{"compound": "elementary step CH₂CO(ads) → CH₂(ads) + CO(ads) on MnP-structured RhSi(011) (cell axes b < a < c) terminated by Si, at Si precoverage of 15.2 nm⁻²", "system": "slab cell with a surface area of 1.58 nm²", "method": "optB88-vdW//rev-vdW-DF2", "remark": "not checked against measurements; an adsorbed state may be short-lived; the surface itself rearranges", "reaction energy relative to isolated adsorbed species, without coadsorbate interactions [eV]": 0.11}
{"compound": "reaction NiCp(NO)* → Ni(NO)* + (Cp)* on Ni/Si-terminated NiSi(111) precovered with 4.3 I per nm²", "system": "slab cell with a surface area of 1.16 nm²", "method": "rev-vdW-DF2", "remark": "this method missed its lab check on clean surfaces' barriers; the saddle has no imaginary mode on a rigid slab; the layer rearranges into a higher form than its reference, and a lower one may exist; DFT didn't follow the whole path; the saddle is mainly another motion than the bond's breaking; further bonds break past the saddle", "transition-state energy relative to the gas-phase reactant [eV]": -0.45, "change in transition-state energy from the clean surface, with both energies relative to the gas [eV]": 1.17}
{"compound": "the aqueous cleavage of the Si-H bond of SiH(SiH3)F-H (a cluster model of silicon) by HF2⁻", "system": "3 further explicit waters, etchant at 1 mol/L, associative path", "method": "ωB97M-V/SMD//B3LYP-D4", "remark": "this method missed its lab check; no saddle was found, so a constrained structure stands in for it", "first transition-state free energy referenced to the reactants at infinite separation (silicon–fluorine bond formation, 25 °C) [kJ/mol]": 28.5}
{"compound": "the reaction Al(CH3)2Cl* → Al(CH3)2* + Cl* on Al-terminated RuAl(100) precovered with 2.5 Me-amd per nm²", "system": "1.61 nm² cell, Me-amd: N,N'-dimethylacetamidinate", "method": "rev-vdW-DF2", "remark": "this method missed its lab check on clean surfaces' barriers; the saddle has no imaginary mode on a rigid slab; the layer rearranges into a higher form than its reference, and a lower one may exist; the clean surface's cell may differ in width", "change in transition-state energy from the clean surface, with both energies relative to the gas [eV]": 0.18}